Compound, Symmetry, Case, Functional, Remark, Result, expt.
magnesium metasilicate (MgSiO₃), C2/m, "neutral O vacancy defect (next to 1 Mg and 2 Si), 30-atom cell", PBE+D3, -, calculated largest energy gap near the Fermi level 2.486 eV; calculated energy of the lowest unoccupied state relative to the highest occupied state 2.486 eV, "undoped MgSiO3 (enstatite, Pbca): band gap 8.8 eV (300 K, normal-incidence specular reflectance)"
Pt₂Ni₃Cu(001), P2/m, 18.7 Å film, DFT (LDA), -, mean nearest-neighbour distance 2.501 Å; film thickness (nucleus to nucleus) 16.59 Å; minimum interatomic distance 2.477 Å, -
lanthanum yttrium oxide (LaYO₃), P3m1, "(112̄0) face, 7.6 Å film", DFT-PBE, -, CBM depth below vacuum 1.33 eV, -
mohite (dicopper tin trisulfide), -, "(010) face, 17.1 Å film", PET-OMAD-S (machine-learned potential), -, specific surface energy 0.44 J m⁻², -
trichromium silicide (Cr₃Si), Fm3̄m, "Ni substitutional on Cr (next to 4 Cr and 4 Si), 1 in 24", DFT-PBEsol, doubtful, substitution energy -0.47 eV, -
Li₃Mg₂, P3m1, -, DFT-PBEsol, -, mean density of states in a window of roughly ±0.4 eV centred on E_F 0.453 states/eV per atom, -
ordered PtSSe₀.₅Te₀.₅, Pm, "neutral Te self-interstitial, 24-atom cell, from the pure elements", PBE+D3(BJ), -, E_f 2.15 eV, -
Sc₄SnO₈, C2/m, "neutral O vacancy defect (next to 2 Sc and 1 Sn), 26-atom cell, from the pure elements", MACE-MPA-0+D3(BJ) (machine-learned potential), -, E_f 4.95 eV, -
Ti₃Se₄Te₂, P3̄m1, "As substitutional on Te, 1 in 8", r²SCAN+rVV10, doubtful: it includes the strain energy of another functional's geometry, substitution energy 0.70 eV, -
Sb4Se3Te3, Cm, -, PBE+D3(BJ), -, lattice parameter a 19.49 Å; cell parameter along the b axis 4.148 Å; lattice constant c 7.185 Å; ρ 6.376 g/cm^3; mean nearest-neighbour distance 2.890 Å; conventional unit-cell parameter β 97.09 degrees, -
Li₃Cl₂Br, P3m1, "neutral F interstitial defect, 36-atom cell", DFT-HSE06, doubtful, M_tot per cell 0.000 μ_B; largest atomic spin magnetic moment 0.001 μ_B, -
Ga₂BiSe₄, P4/nnc, "neutral Bi vacancy defect, 28-atom cell, from the pure elements", DFT-PBEsol, -, E_f 2.17 eV, -
t-zirconium dioxide, -, "neutral Li interstitial defect, 48-atom cell", DFT-PBEsol, -, calculated largest energy gap near the Fermi level 3.956 eV; calculated energy of the lowest unoccupied state relative to the highest occupied state 0.000 eV, "undoped ZrO2 (tetragonal, P42/nmc): band gap 5.8 eV"
Bi2Sb2SeTe5, Pm, "sheet, 3 layers", DFT-HSE06, -, calculated smallest valence-to-conduction band gap at the same k-point 0.537 eV, -
Ga3AlAs3Sb, P3m1, "(11-20) surface, 6.2 Å film", DFT-PBE, -, specific surface energy 0.49 J m⁻², -
ordered Ga₀.₂Al₀.₈P(100), Imm2, 3.9 Å film, HSE06@PBE, -, calculated smallest valence-to-conduction band gap at the same k-point 3.088 eV, -